DFT results

Calculations on VKO2 in C2/m with r2SCAN+U yield a shear modulus of 72 GPa and a Young's modulus of 180 GPa.
Calculations on VGa3O7 in R3m with DD-RSH-CAM with spin-orbit coupling yield a calculated band gap of 6.7 eV.
Calculations on TlGa3B4O12 in R-3c with r2SCAN+rVV10 yield a density of 5.84 g/cm³, an energy above competing phases of 38 meV/atom and a cohesive energy of 5.75 eV/atom.
With DFT (r2SCAN), we obtain for the AlRu6Ti3Ge2 (010) surface in Immm a work function of 4.3 eV.
With DFT-PBEsol, we obtain for Mo2BC in Cmcm a formation energy of -0.3 eV per atom.
Calculations on Al2ZnGeSb4 in P-42m with r2SCAN+rVV10 yield a formation energy of -0.1 eV per atom.
With hybrid DFT (HSE06), we obtain for Al5Ag6Si6BO24 in P1 a volume of 17 Å³ per atom.
With DFT (r2SCAN), we obtain for a neutral O vacancy in Ba8HfIr4Ta3O24 in Pm-3m a change of the net moment by a vacancy of 0.47 μB.
Calculations on the Ti5PtO12 (011) surface in P2_12_12 (on: cation) with DFT (r2SCAN) yield an adsorption energy of H2O on a metal or metalloid ion of -2.06 eV, an adsorption energy of NH3 on a metal or metalloid ion of -2.72 eV and an adsorption energy of H2O on a metal or metalloid ion less that of NH3 of 0.66 eV.
With DFT (r2SCAN), we obtain for Al2Ru3Si in Cmmm a density of 8.28 g/cm³, an energy above competing phases of -4 meV/atom, a cohesive energy of 5.88 eV/atom and a states at Fermi level of 0.58 per eV per atom.
Calculations on Al2BeSiN4 in Pmn2_1 with DFT (r2SCAN) yield a density-of-states mass of the electrons of 0.98 mₑ, a density-of-states mass of the holes of 1.87 mₑ, an electrons' least distance to the next band, among the states near their edge of 0.31 eV, an electron mass in the lightest direction of 0.48 mₑ, an electron mass in the heaviest direction of 0.64 mₑ and a distance from the electrons' edge to the other spin's of 0.00 eV.
Calculations on Pt2Rh3Ni in P4/mmm with DFT (r2SCAN) yield a density of 15.21 g/cm³, an energy above competing phases of 8 meV/atom, a cohesive energy of 5.44 eV/atom and a states at Fermi level of 1.18 per eV per atom.
With r2SCAN+U, we obtain for LiTaB2O6 in R-3 a volume of 10 Å³ per atom.
With r2SCAN+rVV10, we obtain for AgKCsSeCl in Cmc2_1 a volume of 32 Å³ per atom.
Calculations on Al7MnTa4 in R-3m with r2SCAN, from the Fermi surface yield a mean plasma frequency of 2.59 eV.
With DFT (r2SCAN), we obtain for Zr5CTe3 in P63/mcm (no spin) a volume of 20 Å³ per atom.
With DFT (r2SCAN), we obtain for ZnMgO2 in Pmmn a density-of-states mass of the electrons of 0.30 mₑ, a density-of-states mass of the holes of 5.50 mₑ, an electrons' least distance to the next band, among the states near their edge of 3.41 eV, an electron mass in the lightest direction of 0.30 mₑ, an electron mass in the heaviest direction of 0.31 mₑ and a distance from the electrons' edge to the other spin's of 0.00 eV.
With DFT (r2SCAN), we obtain for Ti2NbMo2ReRu in Pnma a shear modulus of 117 GPa and a Young's modulus of 300 GPa.
Calculations on AlMg2AgS4 in I-42m with r2SCAN+rVV10 yield a formation energy of -1.3 eV per atom.
When Cu2O (Pn-3m) is measured, the band gap is 2.0 eV (bulk). Calculations on Cu2O in Fd-3m with hybrid DFT (HSE06) yield a calculated least direct gap of 2.65 eV.
Calculations on Mo3K7O13 in Cmc2_1 with r2SCAN+U yield a density of 2.48 g/cm³ and an energy above competing phases of 89 meV/atom.
Calculations on Co2Cu2Te5Se in Pmmn with DFT (r2SCAN) yield a volume of 22 Å³ per atom.
Calculations on WTaCN in Pmm2 with DFT (r2SCAN) yield a formation energy of -0.7 eV per atom.
Calculations on Be3Cd4Si3O12Te in P-43n with hybrid DFT (HSE06) yield a calculated least direct gap of 4.26 eV and a calculated band gap with spin-orbit coupling of 4.11 eV.